Simulation summary

| compound | case | method | remark | result |
|---|---|---|---|---|
| amorphous phase of As2Se3 | reaction As-Se + NH3 → As-NH2 + H-Se of one molecule with one As-Se bond, lowest value found among bonds of this type | r2SCAN on r2SCAN+rVV10 geometries | barely checked against measurements; a learned potential made the glass; probably about 0.2 eV too low, to judge by coupled cluster on molecules | ΔE‡ (relative to the separated gas molecule and glass) 0.94 eV |
| SiOCN glass (H atomic fraction 11%, model stoichiometry Si40O40N18C10H14) | reaction Si-O + H2S → Si-SH + H-O of one molecule with one Si-O bond, a single typical 1.62 Å bond between the attacked Si (bound to 3 O, 1 N) and the leaving O (bound to 2 Si, bond angle 120°) | rev-vdW-DF2 on r2SCAN+rVV10 geometries | barely checked against measurements; the glass is a bond-switching model; probably about 0.2 eV too low, to judge by coupled cluster on molecules; the attacked bond doesn't fully break | ΔE‡ (relative to the separated gas molecule and glass) 2.61 eV; barrier height from the molecule's lowest-energy configuration adjacent to the bond 3.00 eV |